Calculated properties

Compound, Space group, Functional, Computed band gap [eV], measured
SrTiO₃ (strontium titanium trioxide), R3m, PBEsol0, 4.30, "SrTiO3 (cubic perovskite, Pm-3m): band gap 3.2 eV"